Calculated properties

[DFT-r2SCAN] EuHfAs2O8 (No. 5): electric field gradient V_zz at Eu = -11.8 ×10²¹ V/m², Eu-site field-gradient asymmetry parameter = 0.77, magnitude of e²qQ/h at the Eu site = 258 MHz, highest Eu NQR frequency = 70.9 MHz, electric field gradient V_zz at Hf = -19.9 ×10²¹ V/m², Hf-site field-gradient asymmetry parameter = 0.32
[r2SCAN+rVV10] YBa3Te4 (No. 65): electric field gradient V_zz at Y = -1.06 ×10²¹ V/m², Y-site field-gradient asymmetry parameter = 0.64
[DFT-r2SCAN] Zn2AgSr5 (No. 140): electric field gradient V_zz at Ag = -4.59 ×10²¹ V/m², Ag-site field-gradient asymmetry parameter = 0.00, electric field gradient V_zz at Zn = 2.14 ×10²¹ V/m², Zn-site field-gradient asymmetry parameter = 0.67, magnitude of e²qQ/h at the Zn site = 6.31 MHz, highest Zn NQR frequency = 1.76 MHz
[DFT-r2SCAN] MgTi5In2 (Amm2): electric field gradient V_zz at Mg = -0.86 ×10²¹ V/m², Mg-site field-gradient asymmetry parameter = 0.68, magnitude of e²qQ/h at the Mg site = 4.15 MHz, highest Mg NQR frequency = 1.16 MHz
[DFT-r2SCAN] Ir2FeSr2 (No. 71): electric field gradient V_zz at Sr = -9.13 ×10²¹ V/m², Sr-site field-gradient asymmetry parameter = 0.74, magnitude of e²qQ/h at the Sr site = 67.3 MHz, highest Sr NQR frequency = 10.7 MHz, electric field gradient V_zz at Fe = -7.68 ×10²¹ V/m², Fe-site field-gradient asymmetry parameter = 0.37
[r2SCAN+rVV10] MnRb6S4 (No. 186): electric field gradient V_zz at Mn = 0.25 ×10²¹ V/m², Mn-site field-gradient asymmetry parameter = 0.02, magnitude of e²qQ/h at the Mn site = 1.96 MHz, highest Mn NQR frequency = 0.589 MHz
[DFT-r2SCAN] In4MnLa (No. 51): electric field gradient V_zz at La = 3.12 ×10²¹ V/m², La-site field-gradient asymmetry parameter = 0.48, magnitude of e²qQ/h at the La site = 15.6 MHz, highest La NQR frequency = 3.25 MHz, electric field gradient V_zz at Mn = 1.67 ×10²¹ V/m², Mn-site field-gradient asymmetry parameter = 0.69
[DFT-r2SCAN] K2Zn3AlF12 (R-3m): electric field gradient V_zz at K = -0.41 ×10²¹ V/m², K-site field-gradient asymmetry parameter = 0.00, magnitude of e²qQ/h at the K site = 0.599 MHz, highest K NQR frequency = 0.300 MHz, electric field gradient V_zz at Zn = -3.57 ×10²¹ V/m², Zn-site field-gradient asymmetry parameter = 0.14
[r2SCAN+rVV10] AgLaP2Se6 (No. 163): electric field gradient V_zz at Ag = -1.80 ×10²¹ V/m², Ag-site field-gradient asymmetry parameter = 0.00, electric field gradient V_zz at La = -2.58 ×10²¹ V/m², La-site field-gradient asymmetry parameter = 0.00, magnitude of e²qQ/h at the La site = 12.9 MHz, highest La NQR frequency = 2.75 MHz
[DFT-r2SCAN] SnIn3Ca2 (No. 25): electric field gradient V_zz at Sn = 5.15 ×10²¹ V/m², Sn-site field-gradient asymmetry parameter = 0.13
[DFT-r2SCAN] Y5Au2Sb (I4/mcm): electric field gradient V_zz at Sb = -5.23 ×10²¹ V/m², Sb-site field-gradient asymmetry parameter = 0.00, magnitude of e²qQ/h at the Sb site = 68.7 MHz, highest Sb NQR frequency = 20.6 MHz
[DFT-r2SCAN] Ca5N2S2 (No. 12): electric field gradient V_zz at N = 0.65 ×10²¹ V/m², N-site field-gradient asymmetry parameter = 0.69, magnitude of e²qQ/h at the N site = 0.320 MHz, highest N NQR frequency = 0.295 MHz, electric field gradient V_zz at S = -2.83 ×10²¹ V/m², S-site field-gradient asymmetry parameter = 0.05
[r2SCAN+rVV10] Bi5LaCa2 (No. 139): electric field gradient V_zz at Ca = 0.89 ×10²¹ V/m², Ca-site field-gradient asymmetry parameter = 0.74, magnitude of e²qQ/h at the Ca site = 0.877 MHz, highest Ca NQR frequency = 0.177 MHz, electric field gradient V_zz at La = -1.51 ×10²¹ V/m², La-site field-gradient asymmetry parameter = 0.00
[r2SCAN+rVV10] Mn3RbSb5 (No. 191): electric field gradient V_zz at Rb = 0.42 ×10²¹ V/m², Rb-site field-gradient asymmetry parameter = 0.00, magnitude of e²qQ/h at the Rb site = 1.35 MHz, highest Rb NQR frequency = 0.673 MHz, electric field gradient V_zz at Mn = -5.50 ×10²¹ V/m², Mn-site field-gradient asymmetry parameter = 0.20
[DFT-r2SCAN] NbTiZr (No. 12): electric field gradient V_zz at Zr = 0.73 ×10²¹ V/m², Zr-site field-gradient asymmetry parameter = 0.14, magnitude of e²qQ/h at the Zr site = 3.09 MHz, highest Zr NQR frequency = 0.923 MHz, electric field gradient V_zz at Ti = 2.14 ×10²¹ V/m², Ti-site field-gradient asymmetry parameter = 0.07
[DFT-r2SCAN] CuPd2La2 (No. 71): electric field gradient V_zz at La = -6.07 ×10²¹ V/m², La-site field-gradient asymmetry parameter = 0.97, magnitude of e²qQ/h at the La site = 30.2 MHz, highest La NQR frequency = 5.82 MHz, electric field gradient V_zz at Pd = 15.7 ×10²¹ V/m², Pd-site field-gradient asymmetry parameter = 0.27
[DFT-r2SCAN] PdNi2Ti2 (No. 127): electric field gradient V_zz at Ti = -1.91 ×10²¹ V/m², Ti-site field-gradient asymmetry parameter = 0.39, magnitude of e²qQ/h at the Ti site = 11.4 MHz, highest Ti NQR frequency = 2.40 MHz, electric field gradient V_zz at Ni = 7.04 ×10²¹ V/m², Ni-site field-gradient asymmetry parameter = 0.14
[DFT-r2SCAN] Co2MgGe2 (No. 139): electric field gradient V_zz at Mg = -0.69 ×10²¹ V/m², Mg-site field-gradient asymmetry parameter = 0.00, magnitude of e²qQ/h at the Mg site = 3.34 MHz, highest Mg NQR frequency = 1.00 MHz, electric field gradient V_zz at Co = -1.46 ×10²¹ V/m², Co-site field-gradient asymmetry parameter = 0.00
[DFT-r2SCAN] Sc5ZnAl4 (P4/mmm): electric field gradient V_zz at Zn = 1.23 ×10²¹ V/m², Zn-site field-gradient asymmetry parameter = 0.00, magnitude of e²qQ/h at the Zn site = 3.63 MHz, highest Zn NQR frequency = 1.09 MHz
[r2SCAN+rVV10] SnNp3K3S8 (No. 166): electric field gradient V_zz at K = -1.73 ×10²¹ V/m², K-site field-gradient asymmetry parameter = 0.29, magnitude of e²qQ/h at the K site = 2.53 MHz, highest K NQR frequency = 1.28 MHz, electric field gradient V_zz at Sn = -0.58 ×10²¹ V/m², Sn-site field-gradient asymmetry parameter = 0.00
[DFT-r2SCAN] ScTbGe (No. 139): electric field gradient V_zz at Sc = -1.09 ×10²¹ V/m², Sc-site field-gradient asymmetry parameter = 0.01, magnitude of e²qQ/h at the Sc site = 5.80 MHz, highest Sc NQR frequency = 1.24 MHz, electric field gradient V_zz at Ge = -0.97 ×10²¹ V/m², Ge-site field-gradient asymmetry parameter = 0.00
[r2SCAN+rVV10] Cs2Hg2NpSe5 (P2/c): electric field gradient V_zz at Cs = -7.38 ×10²¹ V/m², Cs-site field-gradient asymmetry parameter = 0.95, magnitude of e²qQ/h at the Cs site = 0.612 MHz, highest Cs NQR frequency = 0.118 MHz
[DFT-r2SCAN] AlYLa14 (No. 123): electric field gradient V_zz at Al = -0.41 ×10²¹ V/m², Al-site field-gradient asymmetry parameter = 0.00, magnitude of e²qQ/h at the Al site = 1.44 MHz, highest Al NQR frequency = 0.433 MHz
[DFT-r2SCAN] AuCuPd2 (No. 160): electric field gradient V_zz at Cu = -1.88 ×10²¹ V/m², Cu-site field-gradient asymmetry parameter = 0.00, magnitude of e²qQ/h at the Cu site = 10.0 MHz, highest Cu NQR frequency = 5.01 MHz
[DFT-r2SCAN] Cr2PbTl2O8 (No. 166): electric field gradient V_zz at Tl = -7.94 ×10²¹ V/m², Tl-site field-gradient asymmetry parameter = 0.00, electric field gradient V_zz at Pb = -22.0 ×10²¹ V/m², Pb-site field-gradient asymmetry parameter = 0.00, electric field gradient V_zz at Cr = 0.85 ×10²¹ V/m², Cr-site field-gradient asymmetry parameter = 0.00
[DFT-r2SCAN] TiHf3C2Se2 (No. 156): electric field gradient V_zz at Ti = 0.88 ×10²¹ V/m², Ti-site field-gradient asymmetry parameter = 0.00, magnitude of e²qQ/h at the Ti site = 5.25 MHz, highest Ti NQR frequency = 1.12 MHz
[DFT-r2SCAN] AlRh2La2 (No. 71): electric field gradient V_zz at La = 6.29 ×10²¹ V/m², La-site field-gradient asymmetry parameter = 0.74, magnitude of e²qQ/h at the La site = 31.3 MHz, highest La NQR frequency = 6.32 MHz, electric field gradient V_zz at Rh = 12.1 ×10²¹ V/m², Rh-site field-gradient asymmetry parameter = 0.72
[DFT-r2SCAN] Ga3Ir2Sc2 (No. 12): electric field gradient V_zz at Sc = -3.57 ×10²¹ V/m², Sc-site field-gradient asymmetry parameter = 0.37, magnitude of e²qQ/h at the Sc site = 19.0 MHz, highest Sc NQR frequency = 4.01 MHz
[DFT-r2SCAN] Ag4Y3Gd (No. 123): electric field gradient V_zz at Gd = -2.64 ×10²¹ V/m², Gd-site field-gradient asymmetry parameter = 0.00, magnitude of e²qQ/h at the Gd site = 81.1 MHz, highest Gd NQR frequency = 40.6 MHz
[DFT-r2SCAN] Fe2BaGeN2 (No. 11): electric field gradient V_zz at Ba = 6.50 ×10²¹ V/m², Ba-site field-gradient asymmetry parameter = 0.78, magnitude of e²qQ/h at the Ba site = 37.1 MHz, highest Ba NQR frequency = 20.3 MHz, electric field gradient V_zz at Fe = -3.95 ×10²¹ V/m², Fe-site field-gradient asymmetry parameter = 0.29
[DFT-r2SCAN] Chevrel-phase Mo6PuSe8 (No. 148): electric field gradient V_zz at Mo = -3.42 ×10²¹ V/m², Mo-site field-gradient asymmetry parameter = 0.62, magnitude of e²qQ/h at the Mo site = 1.82 MHz, highest Mo NQR frequency = 0.512 MHz
[r2SCAN+rVV10] La3Te4 (I-43d): electric field gradient V_zz at La = 3.89 ×10²¹ V/m², La-site field-gradient asymmetry parameter = 0.00, magnitude of e²qQ/h at the La site = 19.4 MHz, highest La NQR frequency = 4.15 MHz, electric field gradient V_zz at Te = 3.09 ×10²¹ V/m², Te-site field-gradient asymmetry parameter = 0.00